Ag2CuSn [Pmmn]
functional: r²SCAN
formation energy: 0.08 eV per atom

Ag2Zn3Al2 [C2/m], neutral interstitial B, cell size N_atoms = 28
functional: r2SCAN+D4+SOC
density of states within about 0.4 eV of the Fermi level: 0.296 states/eV per atom

Cs3Cl2Br [P-3m1], (10-10) surface, 8.6 Å film
functional: GGA-PBEsol
calculated band gap: 3.54 eV

InCu3O2 [Cmce]
functional: r²SCAN
remark: without LO-TO splitting
highest zone-center phonon frequency: 636 cm⁻¹

Sc3IrRh2Sn3 [P-62m], (10-10) surface, 12.8 Å film
functional: TM
calculated band gap: 0.00 eV

RuNiAl12 [Amm2], neutral Ni interstitial, cell size N_atoms = 28
functional: r²SCAN
largest shift of a host atom: 0.591 Å

In7NP3As3 [Imm2], Ga atom occupying an In lattice site (site 7 of 7), 1-in-14 replacement
functional: r2SCAN+D3(BJ)
calculated gap between filled and empty levels: 0.144 eV

Bi2Ge3O9 [P63/m], W substituting for Bi, 1 in 4
functional: GGA-PBEsol
substitution energy: 2.74 eV

ordered In0.2Ga0.8P0.2As0.8(11-20) [R3m], thickness t = 8.1 Å
functional: HSE
surface energy: 0.59 J/m²

Nb3SnS6 [P6322], neutral S-on-Sn antisite, 40-atom host supercell, chemical potentials taken from the elemental phases
functional: mBEEF
remark: doubtful: it includes the strain energy of another functional's geometry
formation energy: 2.25 eV

ordered Mg0.25Cd0.5Hg0.25Te(11-20) [R3m], thickness t = 11.5 Å
functional: r²SCAN
electron affinity: 3.97 eV

PdPtGe [P63mc], neutral Pt interstitial, 36-atom cell, from the pure elements
functional: HSE
remark: doubtful: it includes the strain energy of another functional's geometry
formation energy: 1.79 eV

Mg2LaAu4Zn [R-3m]
functional: PET-OMAD-S (machine-learned potential)
shear modulus (Hill average): 19.16 GPa
Young's modulus (Hill average): 53.27 GPa
elastic constant C11: 125.5 GPa
elastic constant C12: 62.11 GPa
elastic constant C13: 64.16 GPa
elastic constant C33: 99.56 GPa

Hf2ZrMo3N6 [P-62m]
functional: PET-OMat-S (machine-learned potential)
volume: 11.0 Å³ per atom

FeAlO4(110) [I41md], thickness t = 8.7 Å
functional: HSE
remark: not the ground state
net magnetic moment: 0.50 μB per atom

TaW2Mo8(001) [C2/m], thickness t = 11.9 Å
functional: optPBE-vdW
calculated band gap: 0.00 eV